Computed values

formula & symmetry & system & method & remark & result \\
\hline
C28H30O2S2 & P-1 & - & r2SCAN+D3(BJ) & - & lowest zone-centre optic mode frequency (negative when imaginary) 36.70 cm⁻¹ \\
CaGa2Se2Te2 & Cccm & - & HISS & - & lowest zone-centre optic mode frequency (negative when imaginary) 36.30 cm⁻¹ \\
Ba2MgMnO6 & Fm-3m & - & CHGNet 0.3.0 (machine-learned potential) & - & lowest zone-centre optic mode frequency (negative when imaginary) 91.01 cm⁻¹ \\
P2 Se3 & P-3m1 & - & MACE-MPA-0+D3(BJ) (machine-learned potential) & - & lowest zone-centre optic mode frequency (negative when imaginary) 70.33 cm⁻¹ \\
Eu1 Ga1 Ni2 & P63/mmc & - & SevenNet-l3i5 (machine-learned potential) & - & lowest zone-centre optic mode frequency (negative when imaginary) 47.21 cm⁻¹ \\
Si1 U3 & I4/mmm & - & GGA-PBEsol & - & lowest zone-centre optic mode frequency (negative when imaginary) 28.94 cm⁻¹ \\
Au2 Br6 Te1 & R-3 & - & vdW-DF-cx & - & lowest zone-centre optic mode frequency (negative when imaginary) 28.30 cm⁻¹ \\
Fe3 Se1 & Cmcm & - & GGA-PBEsol & - & lowest zone-centre optic mode frequency (negative when imaginary) 81.98 cm⁻¹ \\
O6 Pb1 Si1 Te1 & P-6c2 & - & GGA-PBEsol & - & lowest zone-centre optic mode frequency (negative when imaginary) 64.67 cm⁻¹; average electronic part of the relative permittivity 4.293; n_avg (long-wavelength limit, mean over directions) 2.072; n_e − n_o -0.011 \\
Ca2 Ni3 Pt1 & R-3m & - & MACE-MPA-0 (machine-learned potential) & - & lowest zone-centre optic mode frequency (negative when imaginary) 102.0 cm⁻¹ \\
Al2 Cu1 Pt1 & Imm2 & - & MACE-MPA-0 (machine-learned potential) & - & lowest zone-centre optic mode frequency (negative when imaginary) 88.40 cm⁻¹ \\
Pb2ZnWO6 & Fm-3m & - & CHGNet 0.3.0 (machine-learned potential) & - & lowest zone-centre optic mode frequency (negative when imaginary) -165.4 cm⁻¹ \\
Cr1 Ge6 Nb1 Ta4 & P2/m & - & GGA-PBEsol & - & lowest zone-centre optic mode frequency (negative when imaginary) -74.70 cm⁻¹ \\
Y3Tl & Pm-3m & +1.5% biaxial strain in the (111) plane & LDA & - & lowest zone-centre optic mode frequency (negative when imaginary) 83.94 cm⁻¹ \\
dhcp Al & - & +2.25% (0001) biaxial strain, out-of-plane dimension fixed & EAM (force field) & - & lowest zone-centre optic mode frequency (negative when imaginary) 72.55 cm⁻¹ \\
Ag1 Au1 Pd4 Sn4 & Pm & - & MACE-MPA-0 (machine-learned potential) & - & lowest zone-centre optic mode frequency (negative when imaginary) 36.76 cm⁻¹ \\
Ag2 Bi2 Na1 Rb3 & Pm & - & GGA-PBEsol & - & lowest zone-centre optic mode frequency (negative when imaginary) 39.50 cm⁻¹ \\
GaAl3N3Sb & Cm & - & MACE-MPA-0 (machine-learned potential) & doubtful: it relaxed to a cell whose proportions differ from the given one's by over 8% & lowest zone-centre optic mode frequency (negative when imaginary) 49.37 cm⁻¹ \\
Cd4 Ge2 La2 Ni1 & I4/mmm & - & MACE-MPA-0 (machine-learned potential) & - & lowest zone-centre optic mode frequency (negative when imaginary) 40.45 cm⁻¹ \\
Ag1 Au1 K2 Se2 & C2/m & - & GGA-PBEsol & - & lowest zone-centre optic mode frequency (negative when imaginary) 26.50 cm⁻¹ \\
cubic Laves phase CaRh2 & - & - & r²SCAN & - & lowest zone-centre optic mode frequency (negative when imaginary) 94.47 cm⁻¹ \\
Cu2 Ni2 Zn1 & R-3m & - & PET-OMat-S (machine-learned potential) & - & lowest zone-centre optic mode frequency (negative when imaginary) 70.14 cm⁻¹ \\
Al2 B1 In2 P5 & Cm & - & PET-MAD-S 1.6 (machine-learned potential) & - & lowest zone-centre optic mode frequency (negative when imaginary) 64.15 cm⁻¹ \\
Co3AgAu3 & I4mm & - & PET-OMat-S (machine-learned potential) & - & lowest zone-centre optic mode frequency (negative when imaginary) 44.17 cm⁻¹ \\